Computed values

r2SCAN meta-GGA predicts that BaAu₄Al₄ [I4/m, No. 87] has a ΔEf of -0.6 eV atom⁻¹. r2SCAN meta-GGA predicts that ZrTiCuGa [F4̄3m, No. 216] has a ΔEf of -0.3 eV atom⁻¹.